Crystal & System & Theory & In-O Wiberg bond order (bond to the leaving group) & Intrinsic atomic orbital charge on the central In [e] & Intrinsic atomic orbital charge on the leaving O [e] \\
\hline
the third transition state in the aqueous cleavage of the In-O bond of In(OH)2(H2O)-OZn(OH)(H2O)2 (a cluster model of an oxide of In, Ga, Zn or Sn, such as IGZO or ITO) by H2O2 (keeping its O-O bond) & 3 further explicit waters, etchant at 1 mol/L, a path on which the metal first binds the new group; at this point: In-O breaks & ωB97M-V/SMD//B3LYP-D4 & 0.09 & 1.52 & -1.05 \\